Compound  Symmetry  System  Functional  Remark  Result
Nb$_3$Si$_5$C$_8$  No. 156  at 4 GPa  HSE06  -  density of states within about 0.4 eV of the Fermi level 0.250 states/eV per atom
Al$_2$O$_3$  No. 12  -  r²SCAN  -  electron effective mass 0.39 electron masses
CuAlSeTe  No. 160  -  PET-OMat-S (machine-learned potential)  -  volume 25.4 Å³ per atom
Zr$_3$Ga$_4$  No. 71  +0.5% biaxial strain in the (001) plane  r²SCAN  -  longest distance from Zr to its first shell of neighbours 3.243 Å; strain normal to the (001) plane -0.218 %
Mo$_5$S$_6$  No. 163  -  OFR2  -  density of states within about 0.4 eV of the Fermi level 0.653 states/eV per atom
SiGe$_5$  No. 11  -  r²SCAN  -  volume 22.3 Å³ per atom
TaNbB$_4$  No. 65  -  N12  -  calculated band gap 0.00 eV
VMoPd$_8$  No. 83  -  SevenNet-0 (machine-learned potential)  without LO-TO splitting  highest zone-center phonon 186 cm⁻¹
Co$_3$Ni$_5$  No. 123  -  r²SCAN  -  magnetic moment 1.13 μB per atom
La$_2$GeBr$_2$  No. 166  on the lattice of La2SnBr2  optB88-vdW  -  calculated smallest direct gap 0.587 eV
ZrPtO4  I41md  -  HSE06  -  formation energy -2.02 eV per atom
Mg2ScPd9  R-3m  -  MACE-MPA-0 (machine-learned potential)  without LO-TO splitting  highest zone-center phonon 290 cm⁻¹
RuAuF$_6$  No. 163  -  PBEsol  without LO-TO splitting  highest zone-center phonon 611 cm⁻¹
Co$_2$Pd$_4$Ni$_3$  No. 12  -  PBEsol  -  mean distance from the Pd site to its 12 nearest neighbours 2.634 Å
M-type LuTaO$_4$  -  +1% biaxial strain in the (001) plane, other dimensions held  r²SCAN  doubtful  electron effective mass 1.51 electron masses
Mg$_2$ZnAl  No. 194  -  PBEsol  -  volume 18.9 Å³ per atom